* (111) face of silicon with every top atom singly terminated by hydrogen and a subsequent HF loading of 0.9 nm⁻², recoil ejection of SiF from the surface, SiF with 3 Si-Si bonds to the surface given 9.024 eV of translational energy straight out along the normal, its Si starting 1.63 Å under the highest atom, single run in a 1.15 nm² cell at 0 K: r²SCAN molecular dynamics largest slab-atom displacement at the moment the ejected SiF comes clear 0.57 Å
* β-Si3N4(0001) with 6.0 Cl and 6.0 NH per nm², recoil ejection of NH from the surface, kick along the outward normal to the group NH as a whole, which has 2 N-Si bonds to the surface and whose N lies 1.88 Å below the highest atom, 1.50 nm² cell at 0 K, one trajectory after a recoil of 11.86 eV: r²SCAN molecular dynamics largest slab-atom displacement at the moment the ejected NH comes clear 1.03 Å
* Si0.5Ge0.5(100)-(2×1):H surface (initially one H per dimer atom) with HCl added at a coverage of 0.8 nm⁻², recoil ejection of SiH2 from the surface, SiH2 with 2 Si-Si bonds to the surface given 6.202 eV of translational energy straight out along the normal, its Si starting 1.84 Å under the highest atom, single run in a 1.22 nm² cell at 0 K: r²SCAN molecular dynamics largest slab-atom displacement at the moment the ejected SiH2 comes clear 0.63 Å
* amorphous SiO2 with 4.1 Si-CH3 per nm², recoil ejection of Si(CH3)2 from the surface, single trajectory, recoil energy 15.83 eV, whole Si(CH3)2 group kicked along the outward surface normal, 2 Si–O bonds to the surface, group's Si atom 2.64 Å below the topmost atom, 1.45 nm² cell, 0 K: r²SCAN molecular dynamics (remark: a learned potential made the glass) largest slab-atom displacement at the moment the ejected SiO(CH3)2 comes clear 3.48 Å
* clean TiN(100) surface after addition of 5.6 F/nm², recoil ejection of TiF from the surface, single trajectory, recoil energy 8.993 eV, whole TiF group kicked along the outward surface normal, 5 Ti–N bonds to the surface, group's Ti atom 1.79 Å below the topmost atom, 0.71 nm² cell, 0 K: r²SCAN molecular dynamics largest slab-atom displacement at the moment the ejected TiF comes clear 0.32 Å
* rearranged form of amorphous InGaZnO4 with OH, recoil ejection of OH from the surface, single trajectory, recoil energy 5.413 eV, whole OH group kicked along the outward surface normal, 1 O–Ga bond to the surface, group's O atom 1.33 Å below the topmost atom, 1.16 nm² cell, 0 K: r²SCAN molecular dynamics (remark: a learned potential made the glass) largest slab-atom displacement at the moment the ejected OH comes clear 0.32 Å
* initially bare Cu(111), then modified (added F: 1.5 per nm²), recoil ejection of CuF from the surface, kick along the outward normal to the group CuF as a whole with ligands that it shared with its neighbours, which has 9 Cu-Cu and 2 F-Cu bonds to the surface and whose Cu lies 1.40 Å below the highest atom, 0.66 nm² cell at 0 K, one trajectory after a recoil of 5.423 eV: r²SCAN molecular dynamics (remark: may be off, as the trajectory didn't conserve energy well) largest slab-atom displacement at the moment the ejected CuF comes clear 0.17 Å
* initially bare monoclinic HfO2(-111), then modified (O replaced by 2 F: 0.8 per nm²), recoil ejection of HfF from the surface, kick along the outward normal to the group HfF as a whole with ligands that it shared with its neighbours, which has 5 Hf-O, 1 Hf-F and 1 F-Hf bonds to the surface and whose Hf lies 1.23 Å below the highest atom, 1.31 nm² cell at 0 K, one trajectory after a recoil of 19.28 eV: r²SCAN molecular dynamics (remark: may be off, as the trajectory didn't conserve energy well) largest slab-atom displacement at the moment the ejected HfF2O comes clear 1.28 Å